Calculated properties

A (101̄0)-oriented surface of Sr-Mg compound Sr₂Mg₇ [R3̄m] was studied in r2SCAN, where its surface energy equals 0.7 J/m².
Within r2SCAN, CsCl-type ZrRu(210) surface is found to have a surface energy of 2.5 J/m².
A (110)-oriented surface of Mg-Zr-Cu compound MgZr₂Cu [P4mm] was studied in r2SCAN, where its surface energy equals 1.6 J/m².
A (001)-oriented surface of barium oxide Ba₃O [Cmme] was studied in r2SCAN, where its surface energy equals 0.2 J/m².
Within r2SCAN, a (011)-oriented surface of Nd-Co-Ga compound Nd₂Co₂Ga [Immm] is found to have a surface energy of 1.1 J/m².
A (100)-oriented surface of Ni-Zn compound Ni₈Zn [I4/mmm] was studied in r2SCAN, where its surface energy equals 2.3 J/m².
Within r2SCAN, the (110) surface of V9Te8 [P1] (remark: may be polar) is found to have a surface energy of 0.4 J/m².
spinel CdV₂O₄(210) surface was studied in r2SCAN, where its surface energy equals 1.3 J/m².
Within r2SCAN+U, NaSr₁₅Co₈Nb₈O₄₈(100) surface [F4̄3m] (no spin) is found to have a surface energy of 1.3 J/m².
Within r2SCAN, a (112)-oriented surface of Cu-Au compound Cu₃Au₂ [I4/mmm] is found to have a surface energy of 1.3 J/m². Experimentally, Cu0.6Au0.4 (alloy) has a mean surface energy of 0.93 J/m² (1123 K).
The (130) surface of orthorhombic InS [Pnnm] was studied in r2SCAN+rVV10, where its surface energy equals 0.7 J/m².
Within r2SCAN, a (211)-oriented surface of barium strontium titanium oxide Ba₃SrTi₄O₁₂ [I4mm] is found to have a surface energy of 1.0 J/m².
Within r2SCAN, a (202̄1)-oriented surface of neodymium nickel germanide NdNi₆Ge₄ [P6̄m2] (no spin) is found to have a surface energy of 1.4 J/m².
The (101) surface of HfMoAl6 [P4/mmm] was studied in r2SCAN, where its surface energy equals 1.7 J/m².
Within r2SCAN, a (111)-oriented surface of lutetium bismuth zirconium oxide Lu₇Bi₈ZrO₃₂ [I222] is found to have a surface energy of 0.9 J/m².
Within r2SCAN+rVV10, a (001)-oriented surface of lead telluride Pb₅Te₇ [C2/m] (remark: perhaps lowered by a distortion) is found to have a surface energy of 0.2 J/m².
The (122) surface of Mg7NiIn8F40 [P-1] was studied in r2SCAN, where its surface energy equals 0.7 J/m².
Within r2SCAN, a (201̄)-oriented surface of magnesium manganese indium fluoride Mg₈MnIn₇F₄₀ [C2] is found to have a surface energy of 0.7 J/m².
Within r2SCAN+rVV10, a (101̄4)-oriented surface of titanium nitride Ti₃N₂ [R3̄c] is found to have a surface energy of 2.8 J/m².
Within PBEsol, Y₄GeSe₃(001) surface [I4/mmm] is found to have a surface energy of 0.7 J/m².
Within r2SCAN, a (331)-oriented surface of Os-Ir-Al compound OsIrAl₂ [Fm3̄m] is found to have a surface energy of 2.9 J/m².
A (110)-oriented surface of barium zinc selenide Ba₂ZnSe₃ [Pnma] was studied in r2SCAN+rVV10, where its surface energy equals 0.6 J/m².
Within r2SCAN, a (112̄1)-oriented surface of palladium arsenide Pd₂As [P6̄2m] is found to have a surface energy of 0.7 J/m².
Within r2SCAN+rVV10, SnSi₁₅F₆₄(111) surface [P4̄3m] is found to have a surface energy of 0.1 J/m².
A (303̄1)-oriented surface of strontium tantalum selenide SrTaSe₃ [P6₃/mmc] was studied in r2SCAN+rVV10 (remark: perhaps lowered by a distortion), where its surface energy equals 0.4 J/m².
A (211)-oriented surface of zirconium chromium phosphide ZrCr₅P₃ [P2₁/m] was studied in r2SCAN, where its surface energy equals 1.4 J/m².
A (211)-oriented surface of Gd-Tl compound GdTl [P4/mmm] was studied in r2SCAN, where its surface energy equals 0.9 J/m².
Within r2SCAN, a (100)-oriented surface of Pt-Pb compound PtPb₂ [I4/mcm] is found to have a surface energy of 0.3 J/m².
NaHgAsO₄(010) surface [Cmcm] was studied in r2SCAN (remark: may be polar), where its surface energy equals 1.2 J/m².
Within r2SCAN+rVV10, a (311)-oriented surface of Ti-Tc-Os compound Ti₂TcOs [Fm3̄m] is found to have a surface energy of 3.5 J/m².
Within r2SCAN, monoclinic yttrium oxytungstate(013) surface is found to have a surface energy of 0.9 J/m².
The (0001) surface of Zr5Sn3Si [P63/mcm] was studied in r2SCAN, where its surface energy equals 1.7 J/m².